First-principles data

one vanadium atom on an unsupported, defect-free monolayer of GaSe was studied in HSE06+rVV10 on r2SCAN+rVV10 geometries (remark: the same calculation in r2SCAN+rVV10 missed its lab check; the highest hop lies on one face, not in the crossing), where its saddle-point energy for permeation relative to the free atom equals -0.89 eV.
Within PBE0-D3(BJ)//ωB97X-D3(BJ), the gas-phase DEA channel Ti(GeH3)Cl3 + e⁻ → TiCl3⁻ + GeH3 (remark: not checked against measurements) is found to have a thermodynamic energy threshold E_thr at 0 K of -0.45 eV.
the dissociation step *Ir(CH2CHCH2)(CO) → *Ir(CH2CHCH2) + *CO on the (111) facet of Ir was studied in RPBE//rev-vdW-DF2, where its Ea from the adsorbed reactant equals 0.18 eV.
Within PBEsol, a single Au atom adsorbed on monolayer MoS2 (without surface reaction) (remark: the same calculation in r2SCAN+rVV10 missed its lab check) is found to have an E_bind vs. free atom (> 0 if bound) of 0.99 eV.
Within one-shot HSE06 on r2SCAN+rVV10 orbitals and geometries, a free-standing (112) film of 8 cation layers cut from tetragonal (P42/nmc) ZrO2 (indexed on a 3.6 × 3.6 × 5.2 Å cell, in-plane lattice relaxed, with areas as cut, bare) (remark: not checked against measurements; the film left that phase as it relaxed, and what it became depends on the search) is found to have a surface excess energy per unit area relative to the parent crystal, averaged over both sides of 1.140 J/m^2 and a total energy relative to the bulk m-phase (P21/c) of 425.6 meV per cation.
the reaction SiFN(CH3)2* → SiN(CH3)2* + F* on Si-terminated C49-TiSi2(021) (axes a < c < b) was studied in r2SCAN+rVV10//rev-vdW-DF2 (remark: the same calculation in rev-vdW-DF2 missed its lab check), where its Ea from the adsorbed reactant equals 0.99 eV.
Within r2SCAN+rVV10, the reaction MoO2Cl2 → MoOCl2* + O* at a full inhibitor layer of butylamine (bound by BuNH2 → C4H10N* + ½ H2; 5.9 per nm²), less one molecule per cell, on pristine Mo(110) (in-plane cell area 1.54 nm²) (remark: not checked against measurements; other bonds change too) is found to have a ΔEr for forming the adsorbed products from the non-interacting reactants of -4.53 eV.
A substitutional Mn impurity at the Si site (MnSi) in zinc-blende GeSi (ordered model, charge state 0, 3 unpaired spins, defect density 1e20 cm^-3, relaxation time approximation at 300 K) was studied in HSE06 (partly with r2SCAN force constants) + T-matrix and Boltzmann transport (remark: the same calculation in r2SCAN missed its lab check; leaves out scattering by the defect's spin or reorientation; rough, as its electronic state depends on the k-points; the real, disordered material conducts heat much less well), where its cut-off frequency below which phonon modes account for 50% of the lattice heat conduction equals 1.4 THz and its phonon mean-free-path threshold below which 50% of heat conduction occurs equals 140 nm.
F interstitial migration in Cu in Fm-3m, no. 225 was studied in PBEsol on rescaled r2SCAN geometries (remark: not checked against measurements), where its migration barrier for 3D diffusion without ZPE correction equals 0.21 eV and its ZPE-corrected 3D migration barrier (ZPE from r2SCAN) equals 0.20 eV.
Within HISS, N on O's site in amorphous In-Ga oxide (In:Ga = 1:5) (at an O site originally bonded to Ga at 1.80 Å, Ga at 1.85 Å, Ga at 1.95 Å, Fermi level at the conduction band minimum, against ½N2 and ½O2) (remark: a learned potential made the glass; not checked against measurements, and a related check on crystals missed; a single hole may be bound too weakly; one site in one model) is found to have a formation energy in charge state 0 of 4.87 eV.
An In atom (with a share of the trapped electrons; neighbours O at 2.16, 2.19, 2.24, 2.28 and 2.36 Å; nearest metal In at 3.07 Å; 1.8 Å from the defect) at an O vacancy (charge 0; the missing O was bonded to 4 In; nearest metals In at 1.6 Å, In at 1.8 Å, In at 2.4 Å, In at 2.5 Å and In at 3.7 Å) in In2O3 with an amorphous structure was studied in HSE06 on r2SCAN geometries (remark: such values missed their lab check, which had only other elements; a learned potential made the glass), where its ¹¹⁵In quadrupolar coupling constant C_Q equals 143 MHz and its EFG asymmetry parameter η equals 0.63.
Within RPBE//r2SCAN+rVV10, the reaction F(g) → F(surface) on initially bare Si(100), with buckled dimers (p(2×2)), after adsorbing 6.8 F per nm² (1.18 nm² cell) (remark: r2SCAN+rVV10 missed its lab check on metals) is found to have a ΔEr averaged over coverage from 0 to this value of -5.36 eV.
Within ωB97M-V//ωB97X-D3(BJ), the gas-phase fragmentation pathway [YBr]⁺ → [Br]⁺ + Y (remark: not checked against measurements; includes a large, rough spin-orbit shift; an atom's spin-orbit lowering may be too small) is found to have a ΔE of dissociation at 0 K of 9.59 eV.
Within rev-vdW-DF2//r2SCAN+rVV10, the reaction O-[C3H9Si]* + Ru(acac)2(CO)2 → O-Ru(acac)(CO)2* + [C3H9Si]acac (Ru(acac)2(CO)2 = bis(acetylacetonato)dicarbonylruthenium) at a full inhibitor layer of (dimethylamino)trimethylsilane (bound by SiMe3(NMe2) + H* → SiC3H9* + C2H7N; 2.8 per nm²), less one molecule per cell, on amorphous SiO2 surface with an OH density of 4.1 nm⁻² (in-plane cell area 1.45 nm²) (remark: not checked against measurements; one patch of a glass that a learned potential made; the slab has a lower form) is found to have a ΔEr for forming the adsorbed products from the non-interacting reactants of 1.86 eV and a ΔE_rxn (separated reactants → separated products) of 1.81 eV.
Within r2SCAN+rVV10, wz-GaN with a cation-site Y concentration of 16.7% ((0001) thin film under -1% biaxial strain, one quasirandom Ga40Y8N48 supercell) is found to have a density of 5.961 g/cm³, an effective polar phonon frequency for E ⊥ c of 526 cm^-1 and an effective polar optical phonon frequency parallel to the c axis of 477 cm^-1.
Within rev-vdW-DF2, Al(Me-amd)Cl adsorbed on Al-terminated θ-CuAl2(001) (Me-amd: N,N'-dimethylacetamidinate) is found to have an adsorption-induced work function shift Δφ for a surface area of 1.46 nm² per adsorbate of 0.12 eV and a top harmonic vibrational frequency of the adsorbed species of 3013 cm^-1.
The band of the Si-O stretch of O bonded to two Hf and Si (mixed with the skeletal bend at Si bonded to three C and O; one mode per cell) at the reacting site after the step O-H* + SiMe3(NMe2) → O-SiMe3* + HNMe2 on hydroxylated monoclinic HfO2(001), with 7.6 bridging OH per nm² (1.1 nm² cell) was studied in PBEsol (remark: not checked against measurements; the product may have lower forms; rough, from few k-points), where its sum of the two in-plane components of the infrared intensity per cell equals 86 km/mol.
A Ga atom (bonded to 4 O at 1.83 to 1.93 Å) in InGaZnO4 with an amorphous structure (pristine structure from quench run 7) was studied in r2SCAN with semicore states (remark: such values missed their lab check; a learned potential made the glass; the sign means little, as η is near 1), where its ⁷¹Ga NMR quadrupolar coupling parameter C_Q equals 23.2 MHz.
Within TASK on r2SCAN+rVV10 geometries, a RhAl(110)/FE-Hf0.5Zr0.5O2(001) (Pca2_1)/RhAl(110) junction at zero bias (short circuit) (8 cation planes in the ordered alloy film, lattice mismatch taken up by straining the CsCl-type RhAl, sharp-interface monodomain model, polarization relative to the cubic fluorite parent) (remark: the same calculation in r2SCAN+rVV10 missed its lab check; includes any change in the interface's bonding) is found to have a change in electron barrier height on polarisation reversal (pointing away from the electrode minus towards it) of -0.43 eV.
Within r2SCAN, a substitutional F impurity at the As site (FAs) in GaAs (defect charge of +2) (remark: such values missed their lab check; one k-point can split like atoms by about 0.3 eV) is found to have an As 3d binding-energy shift from the defect-free crystal in the initial-state approximation (average of 4 atoms 3.5 Å from the defect center) of 0.45 eV, a defect-induced change in the 3d binding energy of one arsenic atom 3.9 Å from the center of the defect (initial-state model, relative to the perfect crystal) of 0.52 eV, a defect-induced change in the 3d binding energy of one arsenic atom 4.0 Å from the center of the defect (initial-state model, relative to the perfect crystal) of 0.52 eV, an As 3d binding-energy shift from the defect-free crystal in the initial-state approximation (average of 2 atoms 4.1 Å from the defect center) of 0.58 eV and an As 3d binding-energy shift from the defect-free crystal in the initial-state approximation (average of 2 atoms 4.7 Å from the defect center) of 0.58 eV.
Tricarbonyl(cycloheptatriene)molybdenum adsorbed on a full inhibitor layer of acetylacetone (enol) (bound by Hacac + NH2* → C5H7O2* + NH3; 3.4 per nm²) on amorphous Si3N4 surface with 4.3 NH2 nm⁻² and 4.3 NH nm⁻² (lateral cell area 1.16 nm², under 10 Pa of gas) was studied in transition-state theory on optB88-vdW//r2SCAN+rVV10 (remark: not checked against measurements; one patch of a glass that a learned potential made; the slab has a lower form; with estimated vibrations), where its log10 of the equilibrium fractional coverage of the molecular (non-dissociated) precursor state at 250 °C, ignoring its reactions equals -7.1.
Within HSE06, LaNiBN in P4/nmm, no. 129 (r2SCAN-relaxed structure) is found to have an areal ballistic conductance for transport normal to the (001) plane of 0.391 ×10¹⁵ S/m², an areal ballistic conductance for transport normal to the (100) plane of 0.621 ×10¹⁵ S/m², an areal ballistic conductance for transport normal to the (110) plane of 0.637 ×10¹⁵ S/m², an areal ballistic conductance for transport normal to the (101) plane of 0.580 ×10¹⁵ S/m² and an areal ballistic conductance for transport normal to the (111) plane of 0.611 ×10¹⁵ S/m².
the isolated neutral Si–Cs diatomic system (lowest-energy electronic solution found, classical scattering integral over the repulsive part of the pair potential, energy as ECM) was studied in scalar-relativistic PBE0 (remark: not checked against measurements), where its diffusion cross section at 100 eV equals 4.70 Å², its diffusion cross section at 300 eV equals 2.64 Å², its diffusion cross section at 1000 eV equals 1.29 Å² and its diffusion cross section at 3000 eV equals 0.609 Å².
Cr migration by the vacancy mechanism in Rh in Fm-3m (path: the lowest for long-range travel, on Rh's site, paired with a vacancy of Rh) was studied in r2SCAN, where its migration energy ΔEm equals 1.72 eV.
Within optB88-vdW//rev-vdW-DF2, I transfer from adsorbed Al(N(CH3)2)3I to the Al-terminated Al3Ta(110) surface to leave adsorbed Al(N(CH3)2)3 (remark: the same calculation in rev-vdW-DF2 missed its lab check) is found to have an Ea from the adsorbed reactant of 0.60 eV.
CH3CH(CH)NC(CH3)N adsorbed on the Co(0001) surface was studied in optB88-vdW//rev-vdW-DF2 (remark: the same calculation in rev-vdW-DF2 missed its lab check), where its formation energy referenced to gas-phase CH4, NH3 and H2 equals 4.53 eV.
the MoSe2-MoSe2-WSe2 van der Waals stack with stacking sequence AbA-BaB-AbA from the bottom up (atomic planes listed from the bottom, A/B/C for anions, layers strained to share one in-plane unit cell) was studied in rev-vdW-DF2 (remark: not checked against measurements), where its interlayer gap d between layers 1 and 2 from the bottom, measured between facing atomic planes equals 3.163 Å and its interlayer gap d between layers 2 and 3 from the bottom, measured between facing atomic planes equals 3.169 Å.
inward diffusion of C at the Pd(100) surface (1.6 C atoms/nm², from its most stable site up to 2.15 Å deep to that 2.15 to 4.3 Å deep) was studied in rev-vdW-DF2, where its ZPE-uncorrected overall barrier equals 1.29 eV, its ZPE-corrected barrier minus uncorrected barrier equals -0.01 eV and its kinetic prefactor (300 °C) equals 6.6e+12 s⁻¹.
the reactant complex for HfI4 + SiF(OH)(OSiH3)2 → Hf(OSiF(OSiH3)2)I3 + HI in the gas phase (singlet; second reactant: a molecular model of a silanol beside a fluoride; surface modeled: silica) was studied in ωB97X-D3(BJ), where its H-I bond distance (bond that forms during the reaction) equals 2.72 Å and its H–I Mayer BO (bond made in the reaction) equals 0.05.
Within r2SCAN, the 10 non-hydroxyl O atoms (those within 4 Å of the defect) at interstitial H (charge -1; as a hydroxyl; nearest metals Zn at 2.1 Å, In at 2.5 Å, In at 2.5 Å, In at 2.6 Å and In at 3.2 Å) in amorphous In-Zn-O with In:Zn = 5:1 (remark: not checked against measurements; a learned potential made the glass; it may ionize in a larger cell; metals trap two of the electrons, and in HSE06 such forms are almost never as stable as charge +1; without the cell's charged background, about 0.2 eV higher per unit of positive charge) is found to have a site-averaged initial-state O 1s CLBE shift relative to the same sites without the defect of 0.00 eV.
HfBeSi in P6_3/mmc, no. 194 (r2SCAN-relaxed structure) was studied in LAK + Boltzmann transport with a constant mean free path (remark: the same calculation in r2SCAN missed its lab check), where its Hall carrier concentration nH at 295 K (from the magnitude of the mean RH) equals 1.38 ×10²² cm⁻³ and its Hall mobility per nm of mean free path at 295 K equals 1.08 cm²/Vs.
Within r2SCAN+rVV10, a short-circuited W(110)/Hf0.5Zr0.5O2(001)/W(110) capacitor with a polar Pca2_1 film (8 cation planes thick, ordered alloy, bcc W strained to fit the film, abrupt single-domain model, polarization counted from cubic fluorite, with 1/6 O added for each outermost cation at its top interface, polarized away from the top interface, planes counted from the interface that the polarization points away from) (remark: not checked against measurements) is found to have a PDOS of cation plane 7 at the Fermi level of 0.0085 per eV per cation and a PDOS of cation plane 8 at the Fermi level of 0.22 per eV per cation.